Calculated properties

Crystal; Symmetry; System; measured; Theory; Remark; Result
Mg₂PdIn; P4/mmm; -; -; vdW-DF3-opt1; -; heat of formation -0.39 eV/atom
ordered HfTa₀.₅Nb₀.₅Si₀.₅Ge₀.₅; C2/c; -; -; DFT-r2SCAN; -; volume per atom 18.0 A^3/atom
MgO (magnesia); P4₂/mnm; -1.5% axial strain in the [110] direction; unstrained MgO (Fm-3m): band gap 7.6 eV; DFT-HSE06; -; theoretical direct gap Eg,dir 5.049 eV
Ti₂PtLiIn₂; P6̄m2; constrained to the Ti₂PtPdIn₂ lattice; -; DFT (LDA); -; theoretical energy band gap 0.00 eV
MgGeBi₂; I4̄2d; -; -; DFT-r2SCAN; -; lowest optical phonon frequency at Γ (imaginary shown as negative) 26.93 cm⁻¹
BeTe (beryllium telluride); Fm3̄m; -; -; MACE-MPA-0 (machine-learned potential); -; energy relative to zinc blende 476.9 meV atom⁻¹
TiMoSe₂Te₂; P6̄m2; -; -; rVV10; -; density of states within about 0.2 eV of the Fermi energy 0.421 states/eV per atom
Cs₂POF₅; I4mm; -; -; DFT-PBEsol; -; volume per atom 19.3 A^3/atom
AgCu₂PS₄; I4̄2m; -; -; DFT-PBEsol; doubtful; ε(0) 11.5
Sr4As; Pm-3m; -; -; DFT-HSE06; -; "polycrystalline longitudinal sound velocity 3.475 km/s; transverse wave speed cT in a polycrystalline solid 1.964 km/s; Debye characteristic temperature from elastic data 179.3 K"
ordered Ge₀.₇₅Sn₀.₂₅; P3m1; -; -; DFT-r2SCAN; -; volume per atom 25.8 A^3/atom
InAl3Sb2As2; Cm; +1.6% biaxial strain in the (010) plane, other dimensions held; -; DFT-r2SCAN; -; "average nearest-neighbor distance 2.584 Å; shortest bond length from Sb to its first coordination sphere 2.629 Å; maximum first-shell bond length around antimony 2.776 Å"